Simulation summary

Task: estimate the full matrix elements in PBEsol, on HSE06's bands result for B2AsP (space group I-42d) (carriers: electrons).
Answer: μ_n computed using full matrix elements 2100 cm²/Vs

Q: What does the Boltzmann equation for a metal (r2SCAN, scaled by Ziman's formula, with PBEsol's spin-orbit correction) give for Ta₄C₃ (space group P6₃/mmc) (spin-orbit: if heavy)?
A: The phonon-limited resistivity at 77 K from the Ziman formula (r2SCAN, including any spin-orbit correction) is 3.90 micro-ohm cm.